ZrGeTe$_{3}$Se [Cmc2$_{1}$] by r2SCAN+rVV10 -> effective hole mass for density of states calculations 0.82 m0, N$_{V}$ (300 K) 1.9e+19 cm⁻³, VB1–VB2 splitting 0.00 eV